Simulation summary

monoclinic CuAu2FrSe2 (C2/m, no. 12) by r²SCAN -> a 9.204 Å, length of lattice vector b 6.546 Å, c 6.483 Å, D_calc 7.170 g/cm³, avg. NN distance rNN 2.585 Å, β (conventional cell) 96.08 °